Computed values

Compound & Symmetry & Functional & Result \\
\hline
Ti4RhPd & Cmmm & r²SCAN & shortest Ti–Pd bond length 2.70 Å; shortest Ti–Rh bond length 2.70 Å \\
LiUF5 & I4_1/a & HSE & magnitude of the largest U magnetic moment within atomic spheres 1.70 μB \\
TaPd5Al4 & P4/mmm & r²SCAN & CIELAB lightness L* 77; a* 6; b* value 25; C* 26 \\
Ce2UPu3N6 & C2/m & r²SCAN & volume magnetization μ0M 0.052 T; P(EF) 16 % \\